Calculated properties

| Crystal | Space group | System | Functional | Remark | Density of states within about 0.2 eV of the Fermi level [states/eV per atom] |
|---|---|---|---|---|---|
| Ag4Au3In2 | C2/m | (0 0 1) slab, 8.2 Å thick film | LDA | doubtful | 0.329 |